DFT results

Ti2NiZn5 (I4/mmm), neutral Ni-on-Ti antisite, 32-atom cell | r2SCAN meta-GGA | density of states within about 0.4 eV of the Fermi level 0.478 states/eV per atom | spin polarisation near the Fermi level 0.40 %